Calculated properties

Q: What does DFT (LDA) give for Re4S2Se5Te (P3m1)?
A: The density of states within about 0.4 eV of the Fermi energy is 0.883 states/eV per atom and the largest local spin magnetic moment μ_spin is 0.000 Bohr magnetons.

Task: estimate the DFT-PBEsol result for hexagonal zirconium ruthenium phosphide (-1% biaxial strain in the (11-20) plane).
Answer: cell volume per atom 14.8 Å³ per atom

Task: estimate the DFT-r2SCAN result for LiUO3 (R-3c).
Answer: magnetic moment per atom 0.20 μB per atom

Task: estimate the OFR2 result for Ni2SnSb (P-6m2).
Answer: formation energy -0.30 eV/atom

Q: What does r²SCAN+rVV10 give for tungsten silicide (Cmcm)?
A: The density of states within about 0.2 eV of the Fermi energy is 0.283 states/eV per atom.

Task: estimate the PET-MAD-S 1.6 (machine-learned potential) result for Ca2InAgTe4 (P2/m) (remark: without LO-TO splitting).
Answer: top zone-centre optical mode 200 cm-1

Q: What does PET-OMat-S (machine-learned potential) give for Pt4NiCu3 (P4/mmm) (-1.5% uniaxial strain along [100])?
A: The total energy per atom referenced to zero strain is 1.273 meV atom⁻¹ and the uniaxial stress σ (positive in tension) is -1.917 GPa.

Task: estimate the DFT-PBEsol result for 6H-zinc(II) sulfide (P6_3mc).
Answer: unit cell dimension a 3.787 angstrom, c-axis lattice parameter 18.59 angstrom, density 4.205 g/cm^3 and mean distance to the closest neighbouring atom 2.320 angstrom
When it is measured, a = 3.824 Å (6H) and the density is 4.099 g/cm³ (6H).

Q: What does DFT-r2SCAN give for Y2ScTiO6 (R-3)?
A: The magnetic moment per atom is 0.10 μB per atom.

Q: What does DFT-PBEsol give for fcc Rn?
A: The effective mass of electrons is 0.37 m₀.

Q: What does vdW-DF3-opt1 give for MgIn2ZrN4 (Pmm2) (remark: doubtful: the gap is so narrow that the bands may be inverted)?
A: The effective mass of electrons is 0.10 m₀.

Q: What does HSE06+D3(BJ) give for W2MoS4Te2 (Cm) (+1% uniaxial strain along [010])?
A: The computed bandgap energy is 1.24 eV.